Calculations on a Cr-for-B substitution (Cr<sub>B</sub>) in BN (space group #216) (charge +1, spin 1, about Td symmetry, nucleus: B with 4 N at 1.54 to 1.57 Å, 2.62 Å from the atom with the most spin, mean of 12 alike) with r2SCAN on HSE06 geometries yield a boron-11 quadrupole coupling constant (QCC) of -0.44 MHz and an integrated spin magnetization in the atom's Voronoi volume of 0.012 electrons.